DFT results

DFT-PBEsol gives alpha-germanium telluride ((0001) plane strained biaxially by -2.4%) an energy relative to the unstrained cell of 10.20 meV/atom and a mean in-plane stress, positive in tension of -2.613 GPa. optB88-vdW predicts that WTeMo₂O₁₂ in Cm ((001) plane strained biaxially by -0.5%) has an energy relative to the unstrained cell of 0.726 meV/atom and a mean in-plane stress, positive in tension of -1.649 GPa. PET-OMAD-S (machine-learned potential) gives 8H-zinc sulfide ((0001) plane strained biaxially by -0.8%) an energy relative to the unstrained cell of 1.209 meV/atom and a mean in-plane stress, positive in tension of -1.276 GPa. AM05 gives hexagonal-diamond Ge in P63/mmc (+2.4% shear strain between [11-20] and [0001]) an energy relative to the unstrained cell of 1.597 meV/atom and a shear stress of 0.870 GPa. PET-OMAD-S (machine-learned potential) predicts that Ge₃Si₁₃ in Cm ((001) plane strained biaxially by -0.8%) has an energy relative to the unstrained cell of 1.319 meV/atom and a mean in-plane stress, positive in tension of -1.280 GPa. SevenNet-0 (machine-learned potential) predicts that RuCoNi₂Si₈ in R3m (+2.25% shear deformation between [11̄00] and [0001]) has an energy relative to the unstrained cell of 0.369 meV/atom and a shear stress of 0.407 GPa. CHGNet 0.3.0 (machine-learned potential) gives inverse Heusler Mn₂CoGe in F4̄3m (-0.5% uniaxial strain parallel to [001]) an energy relative to the unstrained cell of 0.006 meV/atom and a uniaxial stress, positive in tension of -0.059 GPa. MEAM (force field) gives delta-Pd2Al3 in P-3m1 (+1.5% biaxial strain in the (11-20) plane) an energy relative to the unstrained cell of 3.545 meV/atom and a mean in-plane stress, positive in tension of 2.479 GPa. GFN1-xTB (tight binding) gives GeSi₅N₈ in Pm ((001) biaxial strain, ε∥ = +2%, ε⊥ = 0) an energy relative to the unstrained cell of 11.82 meV/atom and a mean in-plane stress, positive in tension of 7.890 GPa. Stillinger-Weber (force field) predicts that cadmium sulfide in P6₃mc ((101̄0) plane strained biaxially by +1.5%) has an energy relative to the unstrained cell of 4.525 meV/atom and a mean in-plane stress, positive in tension of 1.914 GPa. RPBE predicts that tetragonal perovskite barium titanate ((001) plane strained biaxially by -3.6%) has an energy relative to the unstrained cell of 17.63 meV/atom and a mean in-plane stress, positive in tension of -4.478 GPa. PET-OMat-S (machine-learned potential) predicts that Co₅Pd in Amm2 ((001) plane strained biaxially by -1.5%) has an energy relative to the unstrained cell of 5.531 meV/atom and a mean in-plane stress, positive in tension of -5.149 GPa.